Relaxed structures from a DFT study of S on Te's site at the Cd core of the 30° Shockley partial in CdTe (F-43m)

They can include metastable forms and reference structures, such as a clean host or a free molecule. Learned potentials proposed many of the starting structures, and made any amorphous part.

The defect in the dipole's cell (Cd288STe287), relaxed in r2SCAN:
576
Lattice="24.8616 -22.7179 1.0841 23.4425 22.7179 -1.3517 0 0 18.5481" pbc="T T T"
Cd 33.172 11.87 -0.671
Te 30.51 10.886 -0.553
Cd 17.111 11.752 -0.563
Te 17.131 14.617 -0.553
Te 19.815 7.056 -0.491
Te 27.883 7.093 -0.458
Cd 22.49 7.994 -0.452
Cd 30.539 8.062 -0.532
Te 22.488 10.84 -0.494
Cd 25.165 11.791 -0.523
Te 25.181 14.629 -0.47
Cd 19.827 15.544 -0.477
Cd 27.857 15.61 -0.508
Cd 27.954 4.261 -0.363
Te 19.884 18.397 -0.393
Te 27.898 18.442 -0.421
Cd 22.586 19.348 -0.381
Te 30.871 -0.499 -0.136
Cd 17.449 0.373 -0.055
Cd 25.518 0.47 -0.136
Cd 33.482 0.519 -0.131
Te 20.357 -4.254 0.126
Cd 23.015 -3.313 0.06
Cd 31.099 -3.34 0.107
Te 36.619 -4.208 0.206
Te 17.762 -8.041 0.342
Cd 36.601 -7.096 0.326
Cd 15.045 -3.25 0.344
Cd 12.415 -7.078 0.613
Cd 39.33 -3.387 0.61
Te 9.736 -8.035 0.731
Te 12.399 -4.283 0.69
Cd 7.136 -3.281 0.848
Te 39.588 -0.507 0.911
Te 47.588 -0.52 0.853
Cd 44.946 0.457 0.915
Te 7.232 -0.448 0.964
Cd 4.596 0.499 1.086
Te 4.87 3.333 1.326
Cd 7.594 4.256 1.336
Cd 39.948 4.378 1.322
Te 7.657 7.111 1.441
Te 39.923 7.179 1.405
Cd 37.229 0.761 1.566
Te 13.118 3.18 1.617
Te 37.245 3.517 1.635
Cd 10.376 7.982 1.554
Cd 34.533 8.133 1.626
Te 34.523 10.941 1.642
Cd 13.086 11.784 1.642
Te 15.765 7.036 1.736
Cd 15.777 4.167 1.785
Te 31.896 7.117 1.785
Cd 18.445 7.973 1.821
Te 18.456 10.831 1.773
Te 26.494 10.87 1.828
Cd 21.14 11.768 1.829
Cd 29.165 11.832 1.772
Te 21.163 14.617 1.846
Te 29.182 14.661 1.806
Te 21.267 3.299 1.937
Cd 31.931 4.298 1.868
Te 23.86 7.077 1.876
Cd 26.524 8.036 1.86
Cd 23.849 15.566 1.859
Te 23.9 18.408 1.941
Cd 26.583 19.396 1.906
Cd 13.593 0.307 1.986
Te 29.306 3.299 1.967
Cd 23.931 4.238 1.97
Te 26.876 -0.489 2.192
Te 34.865 -0.498 2.201
Cd 21.51 0.471 2.174
Cd 29.521 0.473 2.174
Te 18.875 -0.488 2.259
Cd 24.4 -18.449 2.442
Te 24.382 -4.258 2.383
Te 32.491 -4.257 2.443
Cd 27.049 -3.323 2.374
Te 21.714 -19.431 2.512
Te 24.471 -15.612 2.528
Cd 27.159 -14.658 2.501
Te 27.177 -11.814 2.524
Cd 29.865 -10.884 2.54
Te 21.78 -8.032 2.541
Te 29.851 -8.032 2.496
Cd 24.452 -7.093 2.485
Cd 35.182 -3.368 2.487
Cd 19.009 -3.312 2.452
Cd 19.172 -14.62 2.621
Te 35.257 -11.864 2.622
Cd 21.814 -10.859 2.566
Cd 32.538 -7.121 2.552
Te 16.372 -4.29 2.628
Te 19.135 -11.803 2.664
Te 37.953 -8.056 2.656
Cd 16.42 -7.099 2.671
Cd 13.766 -10.854 2.847
Cd 40.653 -7.164 2.849
Te 13.753 -8.045 2.913
Te 40.703 -4.294 2.923
Cd 43.422 -3.378 3.015
Cd 11.124 -3.28 3.037
Cd 8.412 -7.077 3.058
Te 8.44 -4.259 3.148
Te 43.593 -0.527 3.224
Cd 40.984 0.51 3.233
Te 11.188 -0.475 3.332
Cd 8.58 0.537 3.265
Te 3.265 -0.48 3.398
Cd 0.615 0.466 3.451
Te 41.182 3.314 3.622
Te 8.949 3.347 3.663
Cd 38.585 8.12 3.738
Cd 11.72 4.179 3.866
Te 11.705 7.049 3.897
Te 35.897 7.218 3.937
Cd 35.85 4.424 3.969
Te 14.426 10.831 3.978
Cd 33.174 11.873 3.974
Te 17.213 3.28 4.147
Cd 14.403 7.954 4.051
Cd 30.539 8.064 4.107
Te 30.512 10.888 4.088
Cd 17.116 11.758 4.098
Te 17.133 14.621 4.09
Cd 27.857 15.612 4.135
Te 33.28 3.326 4.197
Cd 19.881 4.22 4.246
Te 19.82 7.068 4.154
Te 27.883 7.094 4.182
Cd 22.496 8 4.194
Te 22.491 10.844 4.156
Cd 25.169 11.793 4.184
Te 25.182 14.632 4.18
Cd 19.829 15.545 4.171
Te 27.898 18.444 4.215
Te 25.305 3.299 4.3
Cd 27.954 4.263 4.281
Te 19.885 18.398 4.251
Cd 22.588 19.346 4.279
Te 14.906 -0.507 4.496
Te 22.875 -0.482 4.503
Te 30.869 -0.492 4.516
Cd 25.522 0.471 4.499
Cd 33.482 0.522 4.51
Cd 17.526 0.469 4.582
Cd 28.405 -18.446 4.734
Te 28.421 -4.258 4.705
Cd 23.024 -3.312 4.698
Cd 31.096 -3.334 4.747
Te 25.708 -19.415 4.754
Cd 20.429 -18.441 4.838
Te 28.49 -15.601 4.816
Cd 31.192 -14.672 4.848
Cd 25.83 -10.873 4.841
Te 25.807 -8.032 4.807
Cd 28.484 -7.103 4.807
Te 20.37 -4.264 4.77
Te 36.62 -4.21 4.839
Te 20.469 -15.612 4.93
Cd 23.151 -14.651 4.85
Te 23.149 -11.817 4.882
Te 31.217 -11.817 4.861
Cd 33.919 -10.917 4.94
Te 33.917 -8.044 4.877
Cd 20.431 -7.088 4.865
Cd 15.029 -3.285 4.946
Cd 17.793 -10.863 4.995
Te 17.768 -8.048 4.985
Cd 36.601 -7.098 4.957
Te 15.109 -11.789 5.159
Cd 12.419 -7.088 5.249
Cd 39.332 -3.39 5.241
Te 12.396 -4.284 5.349
Te 9.736 -8.031 5.37
Cd 7.139 -3.286 5.478
Te 39.592 -0.51 5.545
Te 47.587 -0.522 5.498
Te 7.248 -0.451 5.589
Cd 44.945 0.456 5.553
Cd 4.609 0.498 5.723
Cd 12.5 0.303 5.831
Te 4.879 3.332 5.963
Cd 7.609 4.248 5.995
Cd 39.953 4.376 5.957
Te 39.928 7.177 6.041
Te 7.661 7.105 6.087
Cd 37.234 0.758 6.197
Te 13.038 3.172 6.185
Cd 10.383 7.961 6.237
Te 37.251 3.512 6.271
Cd 34.532 8.138 6.266
Te 34.502 10.946 6.299
Cd 13.071 11.79 6.279
Cd 15.749 4.075 6.444
Te 15.746 6.975 6.378
Te 31.894 7.123 6.426
Te 18.472 10.817 6.422
Cd 29.168 11.822 6.414
Te 29.175 14.654 6.447
Cd 31.929 4.303 6.509
Te 23.867 7.083 6.517
Cd 18.416 7.953 6.462
Cd 26.535 8.039 6.502
Te 26.497 10.87 6.534
Cd 21.166 11.757 6.496
Te 21.162 14.608 6.494
Cd 23.858 15.529 6.526
Cd 26.582 19.389 6.546
Te 21.276 3.3 6.579
Te 29.296 3.325 6.625
Cd 23.936 4.247 6.607
Te 23.905 18.381 6.591
Te 26.874 -0.48 6.833
Te 34.87 -0.5 6.837
Cd 21.522 0.47 6.808
Cd 29.514 0.497 6.82
Te 18.886 -0.481 6.891
Te 24.386 -4.251 7.026
Cd 27.052 -3.315 7.014
Te 21.713 -19.431 7.147
Cd 24.397 -18.449 7.076
Cd 27.158 -14.656 7.135
Te 29.851 -8.032 7.13
Cd 24.454 -7.086 7.124
Te 32.494 -4.259 7.077
Cd 35.185 -3.371 7.121
Cd 18.993 -3.309 7.072
Te 24.47 -15.611 7.162
Te 27.176 -11.813 7.159
Cd 21.821 -10.856 7.206
Cd 29.864 -10.883 7.173
Te 21.783 -8.028 7.184
Cd 32.538 -7.122 7.182
Cd 19.176 -14.62 7.258
Te 35.252 -11.878 7.271
Te 19.144 -11.804 7.305
Te 37.946 -8.052 7.293
Cd 16.417 -7.085 7.301
Te 16.358 -4.28 7.26
Cd 13.749 -10.851 7.491
Cd 40.645 -7.16 7.486
Te 13.751 -8.043 7.555
Te 40.697 -4.291 7.56
Cd 8.401 -7.079 7.697
Cd 43.413 -3.374 7.651
Cd 11.085 -3.221 7.666
Te 8.424 -4.264 7.787
Te 43.59 -0.524 7.861
Cd 8.646 0.426 7.906
Cd 40.981 0.511 7.87
Te 3.269 -0.485 8.03
Cd 0.623 0.474 8.085
Te 11.236 -0.489 8.158
Te 8.93 3.282 8.312
Te 41.183 3.315 8.259
Cd 38.589 8.118 8.374
Cd 11.704 4.034 8.524
Te 11.712 6.953 8.55
Cd 35.856 4.419 8.603
Te 35.901 7.213 8.571
Te 14.41 10.819 8.606
Cd 33.124 11.867 8.63
Cd 14.383 7.941 8.673
Cd 30.534 8.072 8.741
Cd 17.096 11.755 8.719
Te 17.123 14.619 8.723
Te 17.207 3.231 8.793
Te 33.286 3.323 8.831
Te 19.821 7.061 8.786
Cd 22.491 8.005 8.832
Te 22.549 10.848 8.82
Te 30.451 10.893 8.768
Te 25.195 14.575 8.845
Cd 19.817 15.549 8.807
Cd 27.849 15.606 8.777
Te 25.309 3.314 8.94
Cd 19.859 4.208 8.877
Cd 27.943 4.313 8.939
Te 27.862 7.152 8.86
Te 19.878 18.402 8.884
Te 27.895 18.436 8.856
Cd 22.578 19.36 8.901
Te 14.868 -0.561 8.966
Cd 25.267 11.724 8.977
Te 22.874 -0.471 9.146
Te 30.874 -0.499 9.146
Cd 25.521 0.484 9.14
Cd 33.486 0.519 9.145
Cd 17.451 0.374 9.221
Te 28.425 -4.259 9.341
Cd 23.017 -3.303 9.335
Te 25.708 -19.409 9.389
Cd 28.407 -18.446 9.366
Te 25.81 -8.033 9.443
Cd 28.488 -7.105 9.444
Te 20.36 -4.249 9.401
Cd 31.101 -3.341 9.383
Cd 20.43 -18.441 9.474
Te 28.485 -15.6 9.452
Cd 23.154 -14.652 9.487
Cd 31.183 -14.666 9.481
Te 23.154 -11.818 9.52
Te 31.213 -11.812 9.497
Cd 25.834 -10.873 9.479
Te 33.913 -8.034 9.512
Cd 20.428 -7.074 9.502
Te 36.619 -4.209 9.477
Te 20.472 -15.613 9.567
Cd 17.796 -10.855 9.628
Cd 33.912 -10.902 9.571
Te 17.766 -8.039 9.618
Cd 36.6 -7.096 9.596
Cd 15.043 -3.252 9.621
Te 15.115 -11.79 9.789
Cd 12.406 -7.083 9.889
Cd 39.33 -3.387 9.88
Te 9.724 -8.04 10.008
Te 12.396 -4.288 9.966
Cd 7.136 -3.288 10.125
Te 47.585 -0.511 10.128
Te 7.233 -0.455 10.24
Te 39.591 -0.508 10.183
Cd 44.942 0.462 10.189
Cd 4.598 0.496 10.361
Te 4.87 3.331 10.6
Cd 7.594 4.254 10.612
Cd 39.953 4.376 10.594
Te 7.655 7.109 10.716
Te 39.929 7.177 10.678
Cd 37.233 0.758 10.838
Cd 10.374 7.98 10.828
Te 13.118 3.176 10.892
Te 37.251 3.512 10.909
Cd 34.533 8.128 10.899
Te 34.516 10.936 10.915
Cd 13.075 11.785 10.915
Te 15.765 7.034 11.009
Te 18.452 10.833 11.047
Cd 15.777 4.165 11.059
Cd 31.938 4.304 11.142
Te 23.907 7.141 11.15
Te 31.894 7.121 11.058
Cd 18.444 7.975 11.095
Cd 26.522 8.269 11.132
S 26.499 10.863 11.102
Cd 21.134 11.765 11.102
Cd 28.941 11.751 11.053
Te 21.16 14.618 11.121
Te 29.139 14.591 11.081
Cd 23.848 15.573 11.134
Te 21.294 3.331 11.212
Te 29.31 3.311 11.241
Cd 23.957 4.293 11.243
Te 23.895 18.412 11.217
Cd 26.58 19.396 11.181
Cd 13.585 0.3 11.259
Cd 21.52 0.498 11.448
Cd 29.521 0.483 11.449
Te 18.886 -0.475 11.533
Te 26.878 -0.483 11.466
Te 34.87 -0.502 11.475
Cd 27.051 -3.318 11.648
Cd 24.399 -18.447 11.715
Te 24.384 -4.252 11.657
Te 32.494 -4.262 11.716
Cd 19.012 -3.301 11.726
Te 21.713 -19.426 11.786
Te 24.472 -15.61 11.801
Cd 27.16 -14.658 11.775
Te 27.177 -11.814 11.798
Cd 21.82 -10.856 11.841
Cd 29.865 -10.885 11.814
Te 21.783 -8.029 11.816
Te 29.852 -8.033 11.769
Cd 24.454 -7.087 11.758
Cd 32.539 -7.126 11.825
Cd 35.185 -3.372 11.76
Cd 19.176 -14.619 11.894
Te 35.249 -11.866 11.896
Te 19.142 -11.802 11.939
Te 37.945 -8.055 11.93
Cd 16.419 -7.097 11.945
Te 16.377 -4.287 11.903
Cd 13.76 -10.854 12.12
Cd 40.643 -7.16 12.123
Te 13.751 -8.046 12.187
Te 40.696 -4.291 12.198
Cd 8.37 -7.12 12.333
Cd 43.413 -3.372 12.289
Cd 11.106 -3.3 12.311
Te 8.423 -4.293 12.422
Te 43.59 -0.522 12.498
Cd 8.58 0.533 12.539
Cd 40.981 0.512 12.508
Te 11.183 -0.492 12.606
Te 3.262 -0.48 12.672
Cd 0.615 0.474 12.724
Te 8.949 3.343 12.937
Te 41.182 3.315 12.898
Cd 38.589 8.118 13.01
Cd 11.72 4.178 13.14
Cd 35.856 4.419 13.242
Te 11.703 7.047 13.171
Te 35.901 7.213 13.208
Te 14.415 10.831 13.25
Cd 25.27 11.721 13.233
Cd 33.122 11.867 13.22
Cd 14.401 7.954 13.323
Te 30.45 10.887 13.318
Te 17.217 3.282 13.42
Te 19.824 7.073 13.426
Te 27.859 7.146 13.411
Cd 30.531 8.065 13.382
Te 22.548 10.854 13.392
Cd 17.1 11.762 13.364
Te 17.125 14.625 13.361
Te 25.195 14.572 13.414
Cd 19.819 15.552 13.436
Cd 27.847 15.608 13.397
Te 33.286 3.322 13.468
Cd 19.885 4.225 13.518
Cd 27.941 4.306 13.528
Cd 22.495 8.013 13.458
Te 19.878 18.404 13.522
Te 27.895 18.437 13.486
Cd 22.578 19.361 13.545
Te 25.305 3.313 13.572
Te 14.905 -0.509 13.767
Te 22.878 -0.473 13.775
Te 30.874 -0.499 13.782
Cd 25.524 0.483 13.771
Cd 33.486 0.519 13.782
Cd 17.524 0.47 13.854
Te 25.708 -19.409 14.028
Cd 28.407 -18.446 14.007
Te 20.372 -4.259 14.043
Te 28.423 -4.259 13.977
Cd 23.026 -3.305 13.971
Cd 31.099 -3.34 14.019
Cd 20.428 -18.439 14.113
Te 28.49 -15.601 14.091
Cd 23.153 -14.65 14.124
Cd 31.191 -14.672 14.122
Te 31.215 -11.817 14.136
Cd 25.833 -10.872 14.115
Te 25.808 -8.032 14.08
Cd 20.432 -7.084 14.138
Cd 28.486 -7.104 14.08
Te 36.619 -4.212 14.115
Te 20.47 -15.611 14.205
Te 23.152 -11.816 14.157
Cd 33.918 -10.919 14.217
Te 33.915 -8.047 14.152
Cd 36.599 -7.099 14.234
Cd 15.023 -3.287 14.218
Cd 17.796 -10.862 14.267
Te 17.77 -8.046 14.258
Te 15.113 -11.791 14.426
Cd 12.408 -7.096 14.52
Cd 39.329 -3.388 14.518
Te 9.722 -8.039 14.642
Te 12.391 -4.291 14.623
Cd 7.137 -3.293 14.748
Te 39.591 -0.508 14.82
Te 47.582 -0.511 14.77
Cd 44.939 0.462 14.829
Te 7.246 -0.458 14.861
Cd 4.609 0.498 14.996
Cd 12.498 0.298 15.101
Te 4.88 3.331 15.236
Cd 39.952 4.376 15.233
Cd 7.61 4.249 15.268
Te 39.928 7.177 15.316
Te 7.661 7.105 15.361
Cd 37.233 0.758 15.477
Te 13.037 3.168 15.457
Te 37.25 3.513 15.548
Cd 10.383 7.961 15.511
Cd 34.53 8.135 15.532
Te 34.497 10.942 15.53
Te 15.746 6.975 15.649
Cd 13.071 11.79 15.556
Cd 15.748 4.075 15.715
Te 31.892 7.119 15.692
Cd 18.415 7.953 15.734
Te 18.471 10.817 15.674
Te 26.496 10.867 15.674
Cd 21.165 11.758 15.712
Cd 29.167 11.824 15.68
Te 21.163 14.609 15.748
Te 29.175 14.654 15.713
Cd 23.86 15.53 15.74
Cd 31.928 4.298 15.775
Te 23.866 7.083 15.783
Cd 26.535 8.036 15.767
Te 23.904 18.383 15.842
Cd 26.582 19.39 15.816
Te 21.275 3.3 15.854
Te 29.295 3.318 15.858
Cd 23.935 4.247 15.884
Te 26.874 -0.483 16.102
Te 34.869 -0.502 16.112
Cd 21.52 0.469 16.082
Cd 29.514 0.491 16.079
Te 18.884 -0.482 16.164
Te 24.385 -4.253 16.297
Cd 18.991 -3.31 16.345
Cd 27.052 -3.318 16.286
Te 21.711 -19.427 16.424
Cd 24.397 -18.447 16.352
Te 24.47 -15.61 16.437
Cd 27.158 -14.657 16.409
Te 27.176 -11.813 16.434
Cd 29.864 -10.884 16.449
Te 29.851 -8.033 16.405
Cd 24.454 -7.088 16.396
Te 32.494 -4.26 16.352
Cd 35.185 -3.372 16.398
Cd 19.176 -14.62 16.533
Te 35.252 -11.878 16.547
Cd 21.82 -10.857 16.48
Te 21.783 -8.029 16.457
Cd 32.539 -7.124 16.457
Te 16.356 -4.28 16.531
Te 19.142 -11.804 16.578
Te 37.946 -8.051 16.569
Cd 16.414 -7.086 16.573
Cd 13.744 -10.854 16.749
Te 13.748 -8.045 16.823
Cd 40.645 -7.159 16.762
Te 40.696 -4.29 16.837
Cd 43.413 -3.374 16.927
Cd 11.083 -3.222 16.94
Cd 8.4 -7.08 16.974
Te 8.423 -4.265 17.06
Te 43.588 -0.524 17.137
Cd 40.98 0.512 17.147
Cd 8.643 0.426 17.176
Te 3.268 -0.484 17.303
Te 11.233 -0.49 17.429
Cd 0.621 0.475 17.359
Te 41.181 3.315 17.537
Te 8.931 3.282 17.585
Cd 38.585 8.119 17.646
Cd 11.705 4.035 17.796
Te 11.714 6.953 17.823
Te 35.896 7.217 17.842
Cd 35.849 4.423 17.876
Cd 14.385 7.942 17.946
Te 14.42 10.82 17.878
Te 17.201 3.229 18.066
Te 33.28 3.323 18.102
Cd 19.852 4.204 18.148
Te 14.865 -0.558 18.238
Te 25.305 3.298 18.212
Te 22.87 -0.482 18.418
Cd 28.408 -18.445 18.639
Te 28.423 -4.261 18.614
Te 25.709 -19.409 18.664
Te 28.486 -15.599 18.726
Te 25.808 -8.034 18.717
Cd 28.487 -7.106 18.718
Cd 20.428 -18.441 18.752
Te 20.47 -15.613 18.843
Cd 23.153 -14.652 18.763
Cd 31.184 -14.666 18.755
Te 23.152 -11.819 18.795
Te 31.215 -11.811 18.772
Cd 25.833 -10.874 18.754
Cd 33.914 -10.901 18.849
Te 33.914 -8.032 18.789
Cd 20.425 -7.079 18.775
Cd 17.789 -10.857 18.899
Te 15.106 -11.789 19.055
